{"formula": "TiCoNi2Al2", "sg": "Cmmm", "xc": "HSE06", "remark": "doubtful: it includes the strain energy of another functional's geometry", "E_f [eV/atom]": -0.52}
{"formula": "LaY5As6", "sg": "C2/m", "xc": "HSE06", "remark": "doubtful: it includes the strain energy of another functional's geometry", "E_f [eV/atom]": -1.81}
{"formula": "ordered Li2Sn0.5Si0.5S3", "sg": "P1", "xc": "rSCAN", "remark": "doubtful: it includes the strain energy of another functional's geometry", "E_f [eV/atom]": -1.13}
{"formula": "Ca2CdSbBi", "sg": "Cmc21", "xc": "HSE06", "remark": "doubtful: it includes the strain energy of another functional's geometry", "E_f [eV/atom]": -0.83}
{"formula": "RbK2TeH", "sg": "P4/mmm", "xc": "LDA", "remark": "doubtful: it includes the strain energy of another functional's geometry", "E_f [eV/atom]": -0.74}
{"formula": "Pt4As7N", "sg": "R3", "xc": "r2SCAN", "remark": "doubtful: it includes the strain energy of another functional's geometry", "E_f [eV/atom]": -0.32}
{"formula": "Ca2RuRhO6", "sg": "C2/m", "xc": "HSE06", "remark": "doubtful: it includes the strain energy of another functional's geometry", "E_f [eV/atom]": -1.81}
{"formula": "MnFeGe", "sg": "Pnma", "xc": "LDA", "remark": "doubtful: it includes the strain energy of another functional's geometry", "E_f [eV/atom]": -0.11}
{"formula": "Ti9Zn3CN2", "sg": "P-3m1", "xc": "SG4", "remark": "doubtful: it includes the strain energy of another functional's geometry", "E_f [eV/atom]": -0.82}
{"formula": "ordered Ta1.5Nb0.5O3", "sg": "P-1", "xc": "SevenNet-l3i5+D3(BJ) (machine-learned potential)", "E_f [eV/atom]": -2.35}
{"formula": "AgBi3Te4", "sg": "I4/mmm", "xc": "BLYP", "remark": "doubtful: it includes the strain energy of another functional's geometry", "E_f [eV/atom]": 0.00}
{"formula": "orthorhombic AgGaS2", "xc": "HSE06", "E_f [eV/atom]": -0.64, "measured": "AgGaS2 (I-42d): formation enthalpy = -302.8 kJ/mol (298 K, EMF)"}
{"formula": "MgLaCu2", "sg": "P63/mmc", "xc": "r2SCAN", "E_f [eV/atom]": -0.15}
{"formula": "Ta5WRu4", "sg": "P4/mmm", "xc": "SOGGA", "remark": "doubtful: it includes the strain energy of another functional's geometry", "E_f [eV/atom]": -0.25}
{"formula": "Cr7NiMo8B8", "sg": "Cm", "xc": "PBEsol", "E_f [eV/atom]": -0.34}
{"formula": "La2PdAgGe2", "sg": "P-6m2", "xc": "r²SCAN+D3(BJ)+SOC", "remark": "doubtful: it includes the strain energy of another functional's geometry", "E_f [eV/atom]": -0.85}
{"formula": "VCr8", "sg": "I4/mmm", "xc": "r2SCAN", "remark": "doubtful: a missing or small moment may come from starting with too little spin, or none", "E_f [eV/atom]": 0.20}
{"formula": "PdNiSn2", "sg": "P-3m1", "xc": "HSE06", "remark": "doubtful: it includes the strain energy of another functional's geometry", "E_f [eV/atom]": -0.45}
{"formula": "PdPtAg2O4", "sg": "P2/m", "xc": "WC", "remark": "doubtful: it includes the strain energy of another functional's geometry", "E_f [eV/atom]": -0.32}
{"formula": "La3AuZn2", "sg": "P4/mmm", "xc": "PET-OMAD-S (machine-learned potential)", "remark": "doubtful: it relaxed to a cell whose proportions differ from the given one's by over 8%", "E_f [eV/atom]": -0.53}
{"formula": "GaAlSe3", "sg": "C2/m", "case": "sheet, 1 layer thick", "xc": "PBEsol+D3(BJ)", "remark": "doubtful: it includes the strain energy of another functional's geometry", "E_f [eV/atom]": -0.48}
{"formula": "MgTi2Pt2", "sg": "P4/mbm", "xc": "r²SCAN+SOC", "E_f [eV/atom]": -0.83}
{"formula": "Ti5O9", "sg": "P-1", "xc": "PBEsol", "remark": "doubtful", "E_f [eV/atom]": -3.09, "measured": "formation enthalpy = -4319.5 kJ/mol (298 K)"}
{"formula": "RuS", "sg": "P4/nmm", "xc": "vdW-DF2", "E_f [eV/atom]": -0.41}
{"formula": "NbSn2PtTe8", "sg": "P2/m", "xc": "SCAN", "remark": "doubtful: it includes the strain energy of another functional's geometry", "E_f [eV/atom]": -0.22}
{"formula": "MoNi5", "sg": "F-43m", "xc": "PBEsol", "E_f [eV/atom]": -0.01}
{"formula": "WNiP", "sg": "P-62m", "xc": "BEEF-vdW", "E_f [eV/atom]": -0.33}
{"formula": "GaSnTe", "sg": "R-3m", "xc": "vdW-DF3-opt1", "E_f [eV/atom]": -0.14}
{"formula": "L12 Pd3Sn", "sg": "Pm-3m", "xc": "HSE06", "remark": "doubtful: it includes the strain energy of another functional's geometry", "E_f [eV/atom]": -0.67}
{"formula": "Ti3TaNb2GeSi2", "sg": "Amm2", "xc": "HSE06", "E_f [eV/atom]": -0.72}
{"formula": "ordered PtTe1.5Se0.5", "sg": "Pmc21", "xc": "r2SCAN", "remark": "doubtful: it includes the strain energy of another functional's geometry", "E_f [eV/atom]": -0.37}
{"formula": "AgBS2", "sg": "C2/c", "xc": "PBEsol", "E_f [eV/atom]": -0.27}